At the rVV10 level, the point defect Fe_{Mo} in hexagonal TiMo₂TaS₈ (P-6m2, #187) (1 in every 6 substituted) shows a substitution energy of 2.69 eV.